Simulation summary

Calculations on a sheet of NbWS4 with PBE yield a WF of 5.91 eV.
Calculations on a sheet of MoReTe4 (uniaxial strain εxx = +0.8%, x ∥ shortest lattice vector) with LDA yield a WF of 4.66 eV.
With PBE+rVV10L, we obtain for a sheet of SnZrTe4 (+1% equibiaxial in-plane strain) a WF of 5.34 eV.
Calculations on a sheet of niobium disulfide (at the lattice parameters of MoS2) with rev-vdW-DF2 yield a WF of 6.18 eV.
Calculations on a sheet of WHfTe4 (on the lattice of WMoTe4) with PBE yield a WF of 4.77 eV.
Calculations on a sheet of nickel oxide (at the lattice parameters of SnO) with PBEsol yield a WF of 5.01 eV.
With LDA, we obtain for a sheet of WPI (-3% equibiaxial in-plane strain) (remark: doubtful) a WF of 3.16 eV.
With r2SCAN, we obtain for a sheet of titanium trichloride a WF of 5.42 eV.